Calculated properties

formula; case; theory; Rh-Rh bond length (min) [Å]; Rh-Rh bond length (max) [Å]; bond length between surface Rh and adsorbate Cl [Å]
bare Rh(111) slab; "surface Rh atom (bonded to 9 Rh, and to Cl of the adsorbate; level with the adsorbate-free surface's top heavy atom; one of 3 alike) beside adsorbed atomic Cl, surface concentration Γ = 1.01 nm⁻²"; r2SCAN+rVV10; 2.62; 2.77; 2.41